First-principles data

Formula  Symmetry  Method  Shear modulus μ [GPa]  Modulus of elasticity in tension [GPa]
Ag2MgGeSe4  I-4  r²SCAN  14  39
Sc10In3Te3  P-62m  r²SCAN  47  116
Hf8Ni4N  Imma  r²SCAN  71  184
Th2C2As  C2/m  r²SCAN  56  144
NaBiSe2  R-3m  r²SCAN+rVV10  25  63
Cs2SiSe4  C2/m  r²SCAN+rVV10  8  21
YCoGa3Ge  I4mm  r²SCAN  57  143
Ba4Sr8Ca  R-3m  DFT-LDA  7  17